Calculated properties

| Formula | Space group | Functional | Shortest Mg–Mg distance [angstrom] | d_NN(Mg–Pt) [angstrom] | d_NN(Mg–Au) [angstrom] |
|---|---|---|---|---|---|
| Mg6PtAu | R-3m | r2SCAN meta-GGA | 2.79 | 2.82 | 2.87 |